DFT results

Within DFT-r2SCAN, Mo3Te4 (space group R-3, #148) (+2% [0001] uniaxial strain, lateral dimensions fixed) is found to have a mean distance to the nearest neighbour of 2.718 Å, a shortest distance from Te to its first shell of neighbours of 2.739 Å and a longest distance from Te to its first shell of neighbours of 2.917 Å. Within DFT-r2SCAN, In4PdPt (space group P4/mmm, #123) (in the unit cell of PtPdSn4) is found to have a mean distance to the nearest neighbour of 2.810 Å and a mean distance from the In site to its 4 nearest neighbours of 2.810 Å. Ba4Pd (space group Fdd2, #43) (in the unit cell of Ba4Ni) was studied in DFT-r2SCAN, where its mean distance to the nearest neighbour equals 3.124 Å and its mean distance from the Pd site to its 6 nearest neighbours equals 3.143 Å. Ag2Cu7 (space group P-31m, #162) (in the unit cell of Ni2Cu7) was studied in DFT-r2SCAN, where its mean distance to the nearest neighbour equals 2.435 Å and its mean distance from the Ag site to its 12 nearest neighbours equals 2.536 Å.